{"formula": "lead niobate", "sg": "R3", "case": "biaxially strained by +0.5% in the (0001) plane", "xc": "PBE", "calculated lowest direct band-gap energy E_dir [eV]": 2.684}
{"formula": "TaNbN", "sg": "P3m1", "case": "+0.5% uniaxial strain along [0001]", "xc": "PBEsol", "volume [Å^3/atom]": 13.3}
{"formula": "BaPbZr2O6", "sg": "Amm2", "case": "biaxially strained by +2.4% in the (001) plane", "xc": "PBEsol", "volume [Å^3/atom]": 15.0}
{"formula": "GeSi2", "sg": "P-3m1", "case": "biaxially strained by -2% in the (0001) plane", "xc": "GFN1-xTB (tight binding)", "E_strain [meV atom⁻¹]": 10.01, "average in-plane stress (σxx + σyy)/2 (tensile > 0) [GPa]": -3.622}